First-principles data

MnAl2Br2Cl6 (C2/m) by r2SCAN+U+rVV10 -> volume per atom 27.6 Å^3/atom
hexagonal ReK2O3 (P6_3/mcm, #193) by DFT (r2SCAN) -> volume per atom 17.9 Å^3/atom